{"formula": "Ta-O hydrolysis step in acidic wet etching of Ta2O5 (modeled by the TaO(OH)2-OTaO(OH)2 cluster) with aqueous H3O⁺", "case": "2 further explicit waters, etchant at 1 mol/L, hydrolysis", "xc": "PBE0-D3(BJ)/SMD//B3LYP-D4", "remark": "this method missed its lab check; no saddle was found, so a constrained structure stands in for it; includes the metal's uptake of water; the metal may hold too few waters; forms with a further bridge, which can be much lower, were left out", "ΔG‡ (Ta–O cleavage, 25 °C, vs. separated reactants) [kJ/mol]": -16.2}
{"formula": "aqueous-phase oxidative attack of H2SO5 on the Ge–Ge bond of a GeH(GeH3)2-GeH3 cluster representing germanium", "case": "3 further explicit waters, etchant at 1 mol/L, its parts already together, one-step oxidation", "xc": "ωB97M-V/SMD//B3LYP-D4", "remark": "this method missed its lab check; probably too high, as this functional overestimates saddles with a long O-O bond", "Gibbs energy barrier ΔG‡ from separated reactants, Ge-Ge and O-O rupture with 2 Ge-O bonds formed, 25 °C [kJ/mol]": 143.5}
{"formula": "oxidative reaction of H2O2 with the Si–H bond of Si(SiH3)(SnH3)(OH)–H (a molecular model of SiGeSn) in aqueous medium", "case": "3 further explicit waters, etchant at 1 mol/L, one-step oxidation", "xc": "ωB97M-V/C-PCM//B3LYP-D4", "remark": "this method missed its lab check", "relative free energy of the TS (Si-H and O-O cleavage with Si-O and H-O formation, separated reactants = 0, 25 °C) [kJ/mol]": 141.1}
{"formula": "scission of the In-O bond of In(OH)2(H2O)-OSn(OH)3 by OH⁻ in aqueous medium, with In(OH)2(H2O)-OSn(OH)3 a cluster model of an oxide of In, Ga, Zn or Sn such as IGZO or ITO", "case": "3 further explicit waters, etchant at 1 mol/L, hydrolysis", "xc": "PBE0-D3(BJ)/SMD//B3LYP-D4", "remark": "this method missed its lab check; includes the metal's uptake of water; the metal may hold too few waters; forms with a further bridge, which can be much lower, were left out", "TS ΔG relative to infinitely separated reactants, In-O cleavage and H transfer, 25 °C [kJ/mol]": -72.1}
{"formula": "the aqueous cleavage of the In-O bond of InF2(H2O)-OIn(OH)2(H2O) (a cluster model of In2O3) by OH⁻", "case": "3 further explicit waters, etchant at 1 mol/L, hydrolysis", "xc": "ωB97M-V/SMD//B3LYP-D4", "remark": "this method missed its lab check; includes the metal's uptake of water; the metal may hold too few waters; forms with a further bridge, which can be much lower, were left out", "ΔG‡ (In–O cleavage, 25 °C, vs. separated reactants) [kJ/mol]": -65.7, "free energy of the product complex with respect to the isolated reactants at 25 °C [kJ/mol]": -71.2}
{"formula": "aqueous oxidation of the Si-B bond of SiH2(OH)-BH3⁻ (a cluster model of boron-doped silicon) by H2O2 with HF", "case": "3 further explicit waters, etchant at 1 mol/L, its parts already together, one-step oxidation", "xc": "ωB97M-V/C-PCM//B3LYP-D4", "remark": "this method missed its lab check; probably too high, as this functional overestimates saddles with a long O-O bond", "Gibbs free energy of activation from the separated reactants, Si–O and B–O forming, Si–B and O–O breaking, H transferred, T = 25 °C [kJ/mol]": 124.5}
{"formula": "Ge-Si hydrolysis step in acidic wet etching of SiGe (modeled by the GeH(SiH3)(OH)-SiH3 cluster) with aqueous H3O⁺", "case": "3 further explicit waters, etchant at 1 mol/L, direct path with no adduct", "xc": "ωB97M-V/SMD//B3LYP-D4", "remark": "this method missed its lab check; a structure keeps a stray imaginary mode; probably too high, as the hydronium must stay beside the bond", "Gibbs energy of activation Δ‡G at 25 °C referenced to the separated reactants (Ge–O bond making, Ge–Si bond breaking, hydrogen transfer) [kJ/mol]": 184.6}